1. NiTi2O5 in Cmcm, (001) surface, 14.8 Å film: HSE06 highest spin moment of any atom 1.733 μB
2. TlF3(010) surface in Pnma, d_slab = 10.6 Å: r²SCAN surface energy γ 0.3 J/m²
3. Ni2SrGe(11-20) surface in R-3m, d_slab = 4.1 Å: HSE06 (remark: doubtful: it includes the strain energy of another functional's geometry) surface energy γ 1.1 J/m²
4. AuRuTi2 in P4/mmm, tantalum incorporated on the titanium sublattice, substitution level 1/16: r²SCAN electronic DOS in a window of about ±0.4 eV centered on the Fermi energy 0.783 states/eV per atom